Computed values

r²SCAN predicts that triclinic IrP$_{3}$O$_{9}$ (P$\bar{1}$) has a gap slope with pressure of 20.9 meV/GPa, a calculated gap slope with log volume of -0.47 eV, a calculated least direct gap slope with log volume of -0.16 eV and a hydrostatic bulk modulus of 22.7 GPa. r2SCAN+U predicts that triclinic BaTi$_{10}$O$_{20}$ (P$\bar{1}$) has a mean electron effective mass of 5.90 m_e.